We ran DFT (r2SCAN) on orthorhombic In2Y5O (Pnma) and found that its shortest Y–O distance is 2.38 angstrom and its shortest Y–In distance is 2.99 angstrom. We ran DFT (r2SCAN) on orthorhombic CuRh4Hf3 (Pmmm) and found that its shortest Hf–Rh distance is 2.61 angstrom and its shortest Rh–Cu distance is 2.75 angstrom. We ran r2SCAN+rVV10 on triclinic C14H32B2MnO18 (P-1) and found that its shortest H–O distance is 0.98 angstrom, its shortest H–C distance is 1.08 angstrom, its shortest C–O distance is 1.26 angstrom, its shortest B–O distance is 1.36 angstrom, its first-neighbor distance r(C–C) is 1.38 angstrom and its shortest Mn–O distance is 2.12 angstrom. We ran r2SCAN+rVV10 on Ba5P2OSe (Cmc21) and found that its shortest Ba–O distance is 2.43 angstrom, its shortest Ba–P distance is 3.22 angstrom and its shortest Ba–Se distance is 3.23 angstrom. When orthorhombic CuLu2TlS4 (Cmcm) is calculated with DFT (r2SCAN), the shortest Cu–S distance is 2.31 angstrom, the shortest Lu–S distance is 2.65 angstrom and the shortest Tl–S distance is 3.09 angstrom. When tetragonal Mo4W (I4/m) is calculated with DFT (r2SCAN), the first-neighbor distance r(Mo–Mo) is 2.73 angstrom and the shortest W–Mo distance is 2.73 angstrom. We ran DFT (r2SCAN) on orthorhombic Pt2Mg5Ba (Immm) and found that its shortest Mg–Pt distance is 2.59 angstrom and its shortest Ba–Pt distance is 3.48 angstrom. When monoclinic NpUSr2O6 (P2_1/c) is calculated with r2SCAN+U, the shortest Np–O distance is 2.24 angstrom, the shortest U–O distance is 2.25 angstrom and the shortest Sr–O distance is 2.51 angstrom.